[PBE0-D3(BJ)] the gas-phase reaction IrCp(chd) → IrCp + chd, chd: 1,3-cyclohexadiene: shortest Ir-C distance to the leaving ligand in the reactant = 2.103 Å, longest Ir-C distance to the leaving ligand in the reactant = 2.120 Å, total Wiberg-Mayer bond order to the leaving ligand = 1.99, Bader charge on the leaving ligand in the reactant = -0.29 e, electronic dissociation energy to unrelaxed fragments = 704 kJ/mol
[HSE06 ΔSCF on r2SCAN geometries] amorphous 2:3:1 indium-gallium-zinc oxide, O atom (neighbours Zn at 1.97 Å (which has 4 O), In at 2.10 Å (5 O), In at 2.29 Å (7 O), In at 2.34 Å (6 O); 2.83 Å from the defect) at interstitial H (charge -1; as H on metal; nearest metals Ga at 1.6 Å, In at 2.2 Å, Ga at 3.0 Å, Zn at 3.0 Å and Ga at 3.3 Å) (remark: not checked against measurements; a learned potential made the glass; usually not the lowest form at this charge; includes a lasting rearrangement of the glass; without the cell's charged background, about 0.2 eV higher per unit of positive charge): core-level O 1s binding-energy shift (relative to its element's mean in the defect-free film) = -1.24 eV
[ωB97M-V/SMD//B3LYP-D4] aqueous-phase scission of the Si-O linkage by HF in the Si(CH3)(OH)2-OSiH3 cluster representing a low-κ SiCOH dielectric, microsolvated by 3 extra waters, 1 mol/L etchant, associative route (remark: this method missed its lab check): electronic energy of the reactant complex relative to the separated reactants = -37.2 kJ/mol, electronic energy of the first transition state relative to the separated reactants (Si-F forms and H transfer) = 6.4 kJ/mol, electronic energy of the first intermediate relative to the separated reactants (adduct) = -7.4 kJ/mol, electronic energy of the second transition state relative to the separated reactants (H transfer) = -4.5 kJ/mol, electronic energy of the second intermediate relative to the separated reactants (adduct) = -18.2 kJ/mol, electronic energy of the third transition state relative to the separated reactants (Si-O breaks) = -15.7 kJ/mol
[r2SCAN+rVV10] amorphous SiO2 with 4.1 OH/nm², reaction O-H* + MoF6 → O-MoF5* + HF at a full inhibitor layer of ethanol (bound by EtOH + OH* → C2H5O* + H2O; 3.4 per nm²), less one molecule per cell,, cell footprint 1.45 nm² (remark: one patch of a glass that a learned potential made; the slab has a lower form): Bader charge of the reacting Mo atom at the transition state = 3.19 e, Bader charge of the reacting F atom at the transition state = -0.68 e